GeSi4 in R3m (-1.5% uniaxial strain along [11-20]) was studied in Tersoff (force field), where its cell volume per atom equals 20 A^3/atom.
Within PET-OMat-S+D3(BJ) (machine-learned potential), trigonal TiSnS$_3$Se in #156 (-4.5% biaxial strain in the (0001) plane) is found to have a strain energy E$_s$ of 43.12 meV/atom and an average in-plane stress (tensile positive) of -7.614 GPa.